Calculated properties

Zn3Hf in Pm-3m, spin-restricted by r2SCAN -> heat of formation -0.22 eV/atom
phase II Na2SO4 by r2SCAN -> heat of formation -1.96 eV/atom; vs expt.: Na2SO4 (II): formation enthalpy = -330.9 kcal/mol (298 K)
Ru2LaSi2 in I4/mmm by r2SCAN -> heat of formation -0.94 eV/atom
ZnGdGe in P6_3/mmc by r2SCAN -> heat of formation -0.75 eV/atom
Sn8CoY4 in Pmm2 by r2SCAN -> heat of formation -0.56 eV/atom
KCu2S3 in Cmcm by r2SCAN -> heat of formation -0.56 eV/atom
Mn7F16 in R-3 by r²SCAN+U -> heat of formation -2.86 eV/atom
orthorhombic FeGaO3 in Pna21 by r2SCAN -> heat of formation -1.87 eV/atom
NbMnF6 in Fm-3m by r²SCAN+U -> heat of formation -3.15 eV/atom
SnRb2O2 in P-1 by r²SCAN+rVV10 -> heat of formation -1.56 eV/atom
CsAsCl4 in P2_1 by r2SCAN -> heat of formation -1.33 eV/atom
FeMn2AsO6 in P2_1/c by r2SCAN -> heat of formation -1.66 eV/atom
MgSiAsP in Cc by r2SCAN -> heat of formation -0.47 eV/atom
VMg2O3 in Immm by r²SCAN+U -> heat of formation -2.74 eV/atom
ordered Sr0.5Ca0.5O in P4/mmm by r2SCAN -> heat of formation -3.04 eV/atom
AlSiS in R-3m by r²SCAN+rVV10 -> heat of formation -0.68 eV/atom
knebelite (FeMnSiO4) by r²SCAN+U -> heat of formation -2.36 eV/atom
hR24-WB3 by r2SCAN -> heat of formation -0.31 eV/atom
V8N in P4_2/mnm by r2SCAN -> heat of formation -0.39 eV/atom
Ga2AgNaO4 in P-3m1 by r2SCAN -> heat of formation -1.74 eV/atom
MgPdAu4 in C2/m by r2SCAN -> heat of formation -0.33 eV/atom
FeO in P-1 by r2SCAN -> heat of formation -1.26 eV/atom; vs expt.: FeO (NaCl type, Fm-3m): formation enthalpy = -266 kJ/mol
AlFeSm3S7 in P6_3 by r2SCAN -> heat of formation -1.87 eV/atom
Ca2BiO2(AsO4) in Cmc21 by r²SCANh -> heat of formation -2.30 eV/atom